Calculations on a neutral Si-on-Ta antisite in TaSiTe [P4/nmm] (24-atom cell) with DFT-LDA yield a density of states within about 0.4 eV of the Fermi energy of 0.406 states/eV per atom.

With HSE, we obtain for Ir substituting for Co in CoPt7 [Fm-3m] (1 in 4) a density of states within about 0.4 eV of the Fermi energy of 0.571 states/eV per atom, a degree of spin polarisation around EF of -33.48 % and a largest atomic spin magnetic moment of 2.525 μB.

Calculations on Bi1 Sb1 Sc2 [P63/mmc, No. 194] with HSE03 (remark: doubtful) yield a density of states within about 0.4 eV of the Fermi energy of 0.156 states/eV per atom.

With GGA-PBEsol, we obtain for Hg substituting for Au in Au3Cu [Pm-3m] (16.7% Hg) a density of states within about 0.4 eV of the Fermi energy of 0.292 states/eV per atom.

Calculations on TiRh2Sn intermetallic [I4/mmm, No. 139] with r2SCAN+SOC (remark: doubtful: the average over energy may be far from the value at the Fermi level itself, and can even change the other way) yield a density of states within about 0.4 eV of the Fermi energy of 0.537 states/eV per atom.

With r2SCAN+SOC, we obtain for a S_P center in B2 Mo5 P1 [Fmmm, No. 69] (sublattice concentration 1/4) a density of states within about 0.4 eV of the Fermi energy of 0.611 states/eV per atom.

With r²SCAN, we obtain for a Sr_La⁰ center in strontium lanthanum platinum phosphide (SrLaPt2P2) [P-3m1, No. 164] (24-atom supercell) a density of states within about 0.4 eV of the Fermi energy of 0.366 states/eV per atom.

With DFT-LDA, we obtain for a Cd_Cu center in rubidium copper selenide (RbCu4Se3) [P4/mmm, No. 123] (sublattice concentration 1/16) a density of states within about 0.4 eV of the Fermi energy of 0.393 states/eV per atom.

Calculations on a Si_Ga center (site 3 of 4) in ordered Ga0.8Al0.2P0.2Sb0.8 [R3m, No. 160] (sublattice concentration 1/12) with HSE yield a density of states within about 0.4 eV of the Fermi energy of 0.165 states/eV per atom.

Calculations on a Eu_Ba center in BaPtGaSn2 intermetallic [I4mm, No. 107] (sublattice concentration 1/5) with HSE yield a density of states within about 0.4 eV of the Fermi energy of 0.293 states/eV per atom, a degree of spin polarisation around EF of -0.18 %, a total spin moment per cell of 7.006 μB and a largest atomic spin magnetic moment of 7.002 μB.

With HSE, we obtain for a neutral Y-on-Ba antisite (site 1 of 2) in Ba3YSb2O9 [P-3m1] (30-atom cell) (remark: doubtful: the cell's symmetry or starting geometry may have kept it from a lower structure) a density of states within about 0.4 eV of the Fermi energy of 0.058 states/eV per atom.

Calculations on an Ir_i⁰ center in Ba4Sr5Ir intermetallic [I4/mmm, No. 139] (30-atom supercell) with EV93 yield a density of states within about 0.4 eV of the Fermi energy of 1.095 states/eV per atom.

Calculations on a Mn_Cu center in TiCu3 intermetallic [P63/mmc, No. 194] (sublattice concentration 1/18) with HISS yield a density of states within about 0.4 eV of the Fermi energy of 0.513 states/eV per atom.

Calculations on a Ni_i⁰ center in Y2Ir3NiAl4 intermetallic [P-4m2, No. 115] (30-atom supercell) with r²SCAN yield a density of states within about 0.4 eV of the Fermi energy of 0.500 states/eV per atom.

With TPSS, we obtain for V2AlC MAX phase [P63/mmc, No. 194] a density of states within about 0.4 eV of the Fermi energy of 0.551 states/eV per atom.

Calculations on a Rh_Co center in Sc3CoIn intermetallic [P63/mmc, No. 194] (sublattice concentration 1/6) with GGA-PBEsol yield a density of states within about 0.4 eV of the Fermi energy of 0.844 states/eV per atom.

Calculations on a Br_S center (site 4 of 4) in ordered TaW0.5Mo0.5S4 [Imm2, No. 44] (sublattice concentration 1/16) with r2SCAN+D3(BJ) yield a density of states within about 0.4 eV of the Fermi energy of 0.388 states/eV per atom.

Calculations on Sc4Au3In [C2/m] with mBEEF yield a density of states within about 0.4 eV of the Fermi energy of 0.676 states/eV per atom.

With HSEsol, we obtain for a Zr_Al center in C11b Cr2Al [I4/mmm, No. 139] (sublattice concentration 1/9) a density of states within about 0.4 eV of the Fermi energy of 0.460 states/eV per atom.

With r²SCAN, we obtain for an In_Pd center (next to 8 Zr) in ordered Hf0.5Zr1.5Pd [P4mm, No. 99] (sublattice concentration 1/8) a density of states within about 0.4 eV of the Fermi energy of 0.669 states/eV per atom.

With GGA-PBEsol, we obtain for Ta substituting for Nb (3-fold site) in NbN [P-62m] (1 in 18) a density of states within about 0.4 eV of the Fermi energy of 0.157 states/eV per atom.

With HSE, we obtain for PdCu19 intermetallic [P4/mmm, No. 123] a density of states within about 0.4 eV of the Fermi energy of 0.227 states/eV per atom.

With r²SCAN, we obtain for a N_O center (4-fold site) in lanthanum nickel oxide (La3Ni2O6) [I4/mmm, No. 139] (sublattice concentration 1/18) a density of states within about 0.4 eV of the Fermi energy of 0.152 states/eV per atom, a degree of spin polarisation around EF of -42.01 %, a total spin moment per cell of 5.992 μB and a largest atomic spin magnetic moment of 1.332 μB.

With vdW-DF-C09, we obtain for Si substituting for P (4-fold site) in Sr3Ag2Zn2P4 [P-3m1] (1 in 16) a density of states within about 0.4 eV of the Fermi energy of 0.102 states/eV per atom.